DFT results

| Formula | Symmetry | Case | Theory | Remark | Mean distance d_avg of the 4 nearest atoms from the Sn site [Å] |
|---|---|---|---|---|---|
| monoclinic ordered Si0.5Sn0.5 | No. 15 | - | r²SCAN | - | 2.778 |
| monoclinic Sn7Si5 | No. 8 | - | r²SCAN | - | 2.701 |
| monoclinic Sc2SnSiO7 | No. 8 | - | GGA-PBEsol | - | 1.960 |
| monoclinic Ta2SnS6 | No. 12 | - | PBE+D3(BJ) | - | 2.728 |
| trigonal ordered Sn0.5Si0.5O2 | No. 150 | at the lattice parameters of GeSiO4 | GGA-PBEsol | doubtful | 1.902 |
| monoclinic ordered Sn0.25Si0.75O2 | No. 5 | - | GGA-PBE | - | 1.957 |